First-principles data

V_Ga near the interface of pseudomorphic Al0.25Ga0.75N on GaN(0001), 6.1 Å into the Al0.25Ga0.75N from interface 2, the N face, (000-1), of GaN against Al0.25Ga0.75N, at a site bonded to 4 N by HISS (remark: one site in one model; a metastable level in HSE06; the defect moves or rebonds away from this site; includes a wider rearrangement of the stack; not converged with the cell's size; the same calculation in HSE06 missed its lab check) → (+3/+2) charge transition level above the VBM of GaN 1.29 eV
sapphire (Al2O3), substitutional N impurity at the O site, net spin 0 μB at charge +1 and 1 μB at charge 0 by DD-r2SCAN + one-dimensional multiphonon theory with HSE06 coupling (remark: the spin is unsure; a lower electronic state was found; one vibration describes it poorly; near or past the s-wave limit, so it only shows fast capture; such values missed their lab check badly, and real capture can be far faster) → hole capture cross section by direct multiphonon emission at 300 K for the defect in charge state 0 2.7e-14 cm²
CH2CH2C(O)CHCCCH* dissociation into CH2CH2CO* and CHCCCH* on Ir(100) by optB88-vdW//rev-vdW-DF2 (remark: the same calculation in rev-vdW-DF2 missed its lab check; close to its periodic image, so may depend on the cell's size; the barrier may be too low, as DFT didn't follow the whole path) → transition-state energy relative to the adsorbed reactant 0.75 eV
non-polar orthorhombic (Pbcn) HfO2 with Lu on 6.25% of the cation sites and compensating vacancies on 1.56% of the O sites, clamped to the polar phase's (001) plane at -2% biaxial strain, in its own lowest orientation, one quasi-random Hf30Lu2O63 cell by r2SCAN+rVV10 (remark: not checked against measurements) → pseudocubic lattice parameter, shortest axis 4.929 angstrom, second-longest pseudocubic lattice parameter 5.134 angstrom, longest pseudocubic lattice parameter 5.662 angstrom
(101) surface of α-cristobalite SiO2 with 4.9 Q³ silanols/nm², band of the Si-O stretch of OH bonded to Hf and Si (one mode per cell) at the reacting site after the step O-HfCl(OH)2* + H2O → O-Hf(OH)3* + HCl (earlier: HfCl4 binds at O-H and loses Cl as HCl, then H2O replaces the grafted group's Cl with OH, releasing HCl (twice)), 1.6 nm² cell by DFT-PBEsol (remark: such values missed their lab check in r2SCAN+rVV10; the product may have lower forms) → harmonic vibrational frequency 828 1/cm
unmodified AlN (10-10) surface, ordered monolayer of the thiol C6H6S (R-SH → RS* + H*, R = phenyl, H* on a surface anion), 4.32 molecules per nm², 2 per cell by rev-vdW-DF2 (remark: not checked against measurements) → average reaction energy per adsorbate (uncoated surface and gas as reference, negative = favourable) -3.20 eV, monolayer formation energy per unit area from the uncoated surface and the gas (negative if favourable) -13.8 eV/nm²
SiH2I2* dissociation to SiH2I* + I* on the (111) face of Si-terminated NiSi2 carrying 5.2 CH2CHCH2 per nm², 1.15 nm² cell by harmonic transition-state theory on r2SCAN+rVV10//rev-vdW-DF2 (remark: the same calculation in rev-vdW-DF2 missed its lab check on clean surfaces' barriers; the surface itself rearranges; the layer has a lower arrangement that the search missed; the barrier may be too high, as the path starts above the reactants' lowest state; the layer rearranges into a higher form than its reference, and a lower one may exist; the search may have missed a lower arrangement of the layer; only an estimate, as no saddle converged) → log10 of the forward rate constant in s⁻¹ at 200 °C -6.2, log10 of the forward rate constant in s⁻¹ at 300 °C -2.9, log10 of the forward rate constant in s⁻¹ at 400 °C -0.6, log10 of the reverse reaction rate per site in s⁻¹ at unit coverages and 300 °C -7.7
amorphous In-Ga oxide (In:Ga = 3:1), O atom (bonded to 2 In and 1 Ga; 3.57 Å from the defect) at an O vacancy (charge +2; the missing O was bonded to 3 In and 1 Ga; nearest metals In at 1.9 Å, In at 2.2 Å, Ga at 2.4 Å, In at 2.6 Å and In at 3.3 Å) by DFT (r2SCAN) (remark: such values missed their lab check; a learned potential made the glass) → ¹⁷O quadrupolar coupling constant C_Q 3.98 MHz, EFG tensor asymmetry 0.23
outward N diffusion at the Si/Ti-terminated (131) facet of C54-TiSi2, axes a < b < c, the most weakly bound atom of an adsorbed layer of 9.5 N atoms/nm² (7 per cell), with the others left on the surface, from its most stable site up to 2.15 Å deep to that on the surface by rev-vdW-DF2 (remark: not checked against measurements; the layer reconstructs the surface, and other reconstructions may be lower; a lower route may have been missed) → zero-point-exclusive overall barrier height 2.03 eV, zero-point energy correction to the barrier -0.03 eV, attempt frequency at 300 °C 8.2e+12 s⁻¹
monoclinic HfO2 in P21/c, C on O's site next to La on Hf's site, charge +2, spin 1/2, on the O site with 3 Hf at a mean 2.08 Å, about C1 symmetry, nucleus: O with 1 C at 1.42 Å and 3 Hf at 2.21 to 2.34 Å, 1.42 Å from the atom with the most spin by DD-PBE0 on HSE06 geometries → ¹⁷O A_iso -11.1 MHz, electron–nuclear dipolar coupling constant T for ¹⁷O (A∥ = A_iso + 2T) -13.9 MHz, ¹⁷O quadrupole coupling constant -7.70 MHz, Voronoi atomic spin population ρ 0.084 electrons
Ni atom inserted into amorphous ZrO2, charge +3, Fermi level at mid-gap, mean over cells' lowest sites by HSE06 on r2SCAN geometries (remark: not checked against measurements; a learned potential made the glass) → solution energy (atomic Ni reference) -2.78 eV
β-Si3N4(0001) slab capped with 6.0 NH2/nm² and 6.0 NH/nm², etch step (*N)2(*NH)SiCl + HF(g) → (*N)(*NH)SiClF + *NH (HF breaking the Si-N back bond (to *N)), 1.50 nm² cell by HSE06-D3(BJ)//r2SCAN+rVV10 with a ωB97M-V cluster correction (remark: not checked against measurements) → adsorption energy ΔE_ads of the unreacted species (more negative = more strongly bound) -0.77 eV, ΔE (separated reactants → product) 0.24 eV
amorphous Ga-Zn-O with Ga:Zn = 1:1, Zn atom (bonded to 4 O; 3.90 Å from the defect) (the higher in coupling of 2 such) at an O vacancy (charge 0; the missing O was bonded to 1 Ga and 3 Zn; nearest metals Zn at 1.4 Å, Zn at 1.8 Å, Zn at 2.1 Å, Ga at 2.2 Å and Ga at 3.5 Å) by HSE06 on r2SCAN geometries (remark: such values missed their lab check; a learned potential made the glass) → zinc-67 quadrupolar coupling C_Q 28.1 MHz
clean Ru(0001), ordered monolayer of the carboxylic acid C7HF5O2 (R-COOH → RCOO* + ½ H2, R = pentafluorophenyl), 3.17 molecules per nm², 2 per cell by optB88-vdW on rev-vdW-DF2 geometries (remark: not checked against measurements) → average reaction energy per adsorbate (uncoated surface and gas as reference, negative = favourable) -2.03 eV
the gas-phase dissociative ionization e⁻ + Zn(Me-amd) → Zn⁺ + Me-amd + 2 e⁻, Me-amd: N,N'-dimethylacetamidinato by CCSD(T)//ωB97X-D3(BJ) (remark: not checked against measurements) → E_th (thermochemical, 0 K) 10.78 eV
Al(CH3CH(CH2)CH3)3 adsorbed on Al/Cu-terminated θ-CuAl2(101) by rev-vdW-DF2 (remark: some starts fell apart, so it may be short-lived) → shortest Al-Cu distance (adsorbate Al, surface Cu) 2.77 angstrom, shortest Al-Al bond length at the adsorbate/surface interface 2.99 angstrom, longest aluminum-carbon bond length in the adsorbate 2.04 angstrom, longest C-C bond length in the adsorbate 1.54 angstrom
substrate-free Hf0.5Zr0.5O2 film with a thickness of 8 cation layers, cut parallel to the (101) plane of the polar Pca21 crystal, polar axis c, Hf and Zr in alternate planes, with 1 NH3 taken up on each face per 37 Å² cell by one-shot HSE06 on r2SCAN+rVV10 orbitals and geometries (remark: not checked against measurements; it may have no barrier to the lower form; sensitive to the arrangement of H; only metastable; the k-mesh can miss a band edge) → ionization potential E_vac − E_VBM at the positively polarized surface 4.68 eV, ionization energy of the negative polar surface 6.57 eV, EA of the positively polarized surface 1.04 eV, E_ea (negatively polarised face) 2.92 eV, calculated E_gap (counting any surface states) 3.6 eV
baddeleyite (ZrO2), complex of a substitutional La impurity at the Zr site and a substitutional Nb impurity at the Zr site, in its lowest form at each charge by DFT (r2SCAN) (remark: not checked against measurements) → lowest principal value of the force dipole tensor at defect charge q = 0 (positive when it dilates the crystal) 7.1 eV, intermediate principal elastic dipole component, charge 0 (sign convention: positive = expansive) 12.1 eV, largest eigenvalue of the defect force-dipole tensor at charge 0 (positive when the defect expands the lattice) 17.4 eV
diamond cubic Si in Fd-3m, S on Si's site next to interstitial Cl, in its lowest form at each charge by hybrid DFT (HSE06) (remark: it may have changed its form) → formation energy relative to the unstrained crystal at -2% biaxial strain in the (001) plane, most stable orientation, defect charge +1, Fermi energy at the valence band edge 311 meV
Pt(243) slab in Fm-3m, No. 225, unreconstructed, vicinal to (111) by LDA on rescaled PBEsol geometries (remark: not checked against measurements) → surface energy γ 2.3 J/m2 [lab value: Pt (Fm-3m): mean surface energy = 2.28 J/m² (polycrystal)]
stibnite Sb2S3 in Pnma, C on S's site, on the 4c site with 3 Sb neighbours at a mean 2.72 Å, in the growth that favours it most, with chemical potentials relative to the elements of 0 eV for C and -0.53 eV for S by r2SCAN+rVV10 with HSE06 band edges (remark: an unsure finite-size correction; not checked against measurements) → formation energy in the +6 charge state with the Fermi level at the valence band maximum -1.08 eV
Mo replacing Ni at a (101) twin boundary in NiSi (MnP-type), 0.99 solute atoms per nm² by PBEsol + Landauer transport (remark: the same calculation in r2SCAN missed its lab check on pure metals' clean boundaries; a lower structure may exist; what a magnetic solute adds depends strongly on the functional; the functionals differ on the solute's moment; may not be converged; its magnetic state is unsure) → spin-up channel area-specific resistance 3.46 fΩ m², spin-down areal resistance 3.46 fΩ m²
amorphous In-Ga-O with In:Ga = 2:1, O atom (bonded to 1 In and 2 Ga; 2.98 Å from the defect) at interstitial H (charge -1; as H on metal; nearest metals In at 1.8 Å, In at 1.8 Å, Ga at 3.0 Å, Ga at 3.1 Å and In at 3.3 Å) by LAK on r2SCAN geometries (remark: such values missed their lab check; a learned potential made the glass; usually not the lowest form at this charge) → ¹⁷O quadrupolar coupling constant C_Q 5.16 MHz
step H2* + Cl* → HCl* + H* on Mo(321) with a preadsorbed Cl coverage of 7.2 nm⁻², 1.11 nm² cell by RPBE//rev-vdW-DF2 (remark: the barrier may be too high, as the path starts above the reactants' lowest state) → activation energy relative to the separately adsorbed reactants 1.77 eV, E_a of the reverse step, with the products adsorbed apart as the reference 0.90 eV